Simulation summary

## Si atom jump along Si(0)–Si(2+)–O (entry 38, d(Si–Si) = 2.34 Å, θ(Si–O–Si) = 143°) in Si(001)/SiO$_{2}$ interface model A
HSE06 (VASP, on a learned potential's structure, cutoff ev: 600, fock grid: Normal, mesh: 4) results
formation energy referenced to the atom in crystalline Si: 4.45 eV